We ran r2SCAN+rVV10 on a (010) slab of RbTmBr4 (C2/c) and found that its γ_surf is 0.16 J m⁻².

We ran r2SCAN meta-GGA on a (151) slab of MnNi5 (Cmmm) and found that its γ_surf is 2.44 J m⁻².

We ran r2SCAN meta-GGA on a (12-32) slab of Ce2NiRh3 (R-3m) and found that its γ_surf is 1.50 J m⁻².

We ran r2SCAN meta-GGA on a (10-10) slab of V2AlC MAX phase (P63/mmc) and found that its γ_surf is 2.31 J m⁻².

When a (001) slab of KCuHfS3 (Cmcm) is calculated with r2SCAN+rVV10, the γ_surf is 0.70 J m⁻².

When a (101) slab of Mg2AlO2(BO3) (Pbam) is calculated with r2SCAN meta-GGA (remark: may be polar), the γ_surf is 1.47 J m⁻².

We ran r2SCAN meta-GGA on a (100) slab of YPtGa (Pnma) and found that its γ_surf is 1.43 J m⁻².

We ran DFT (PBEsol) on a (10-12) slab of DyPt2In (P63/mmc) and found that its γ_surf is 1.37 J m⁻².

When a (13-1) slab of GaSb15Br48 (Cm) is calculated with r2SCAN+rVV10, the γ_surf is 0.16 J m⁻².

When a (10-11) slab of CsMo6Te7 (R-3) is calculated with RPBE, the γ_surf is 0.08 J m⁻².

When the (10-11) surface of Ba7SrPt8Te8O48 (P312) is calculated with r2SCAN meta-GGA (remark: may be polar), the γ_surf is 1.06 J m⁻².

When a (210) slab of MgGeTeO6 (P42nm) is calculated with r2SCAN+rVV10 (remark: may be polar), the γ_surf is 1.75 J m⁻².

When a (110) slab of MgSb2O4 (P42/mbc) is calculated with r2SCAN meta-GGA, the γ_surf is 0.35 J m⁻².

When a (211) slab of Zr2Si (I4/mcm) is calculated with r2SCAN+rVV10, the γ_surf is 2.29 J m⁻².

We ran r2SCAN+rVV10 on a (11-2) slab of Tl3GdBr6 (C2) and found that its γ_surf is 0.19 J m⁻².

When a (130) slab of MgZr8 (Cmcm) is calculated with DFT (PBEsol), the γ_surf is 1.66 J m⁻².

When a (110) slab of Zr5RuSb2 (I4/mcm) is calculated with r2SCAN meta-GGA, the γ_surf is 1.16 J m⁻².

When a (101) slab of Ag2CuGeSe4 (I-42m) is calculated with r2SCAN+rVV10, the γ_surf is 0.50 J m⁻².

We ran r2SCAN+D4 on the (001) surface of ZrMo2O8 (C2/m) and found that its γ_surf is 0.22 J m⁻².

We ran r2SCAN meta-GGA on a (001) slab of Ti6C3O2 (C2/m) and found that its γ_surf is 1.95 J m⁻².

When the (001) surface of MgNi15Si8O32 (C2/m) is calculated with r2SCAN+U, the γ_surf is 1.87 J m⁻².

When the (103) surface of MnIrAl2 (P4/mmm) is calculated with r2SCAN meta-GGA, the γ_surf is 1.78 J m⁻².

When the (110) surface of Hf2OsRh (Fm-3m) is calculated with r2SCAN meta-GGA, the γ_surf is 1.94 J m⁻².

When a (110) slab of inverse spinel NiFe2O4 (Imma) is calculated with r2SCAN+U (remark: may be polar), the γ_surf is 1.60 J m⁻².